1. TlSe-type InGaSe₂ (#140), +0.75% biaxial strain in the (110) plane: PET-OMat-S (machine-learned potential) strain-induced change in total energy 0.572 meV atom⁻¹, mean in-plane stress (negative in compression) 0.437 GPa
2. SiC (carborundum) (#194): GFN1-xTB (tight binding) Voigt–Reuss–Hill shear modulus 120.5 GPa, VRH-averaged elastic modulus E 300.5 GPa, c11 374.9 GPa, c12 113.8 GPa, c13 90.68 GPa, c33 442.1 GPa [experiment: SiC (phase not stated): shear modulus = 170 GPa (polycrystal, 298 K), Young's modulus = 400 GPa (fiber)]
3. WTiSe₂Te₂ (#187), +0.5% biaxial strain in the (0001) plane: rev-vdW-DF2 strain-induced change in total energy 0.539 meV atom⁻¹, mean in-plane stress (negative in compression) 0.748 GPa
4. C, sheet, +1% uniaxial strain in its plane, at right angles to a shortest lattice vector: DFT-PBE (remark: doubtful) work function 4.29 eV